Within r²SCAN, SrBi7Cu7RuO8Se8 (Pm, No. 6) is found to have a volume of 17.8 A^3/atom. Sc6Nb3C8 (P-31m, No. 162) was studied in PBEsol, where its bulk elastic modulus equals 183 GPa. Within r2SCAN+U, HgMnAs4O12 (P-31m, No. 162) is found to have a rigidity modulus of 54 GPa and a Young's modulus of 144 GPa. PbIn15O24 (P2, No. 3) was studied in HSE06, where its calculated band gap equals 0.69 eV.